First-principles data

| compound | symmetry | system | method | remark | enthalpy of formation [eV per atom] |
|---|---|---|---|---|---|
| ScZr5Co6 | Immm | spins ferromagnetic | mBEEF | doubtful: it includes the strain energy of another functional's geometry | -0.46 |